DFT results

Co(CH2CHCH2)(CO) on the mixed cobalt/silicon-terminated CoSi2 (110) surface; rev-vdW-DF2; d_min(Co–Si), adsorbate Co to surface Si 2.19 angstrom; shortest cobalt-cobalt bond from adsorbate to surface 2.47 angstrom; d_min(C–Co), adsorbate C to surface Co 2.26 angstrom; d_min(C–Si), adsorbate C to surface Si 2.02 angstrom; longest Co-C bond length in the adsorbate 2.12 angstrom; longest intra-adsorbate C-C bond length 1.52 angstrom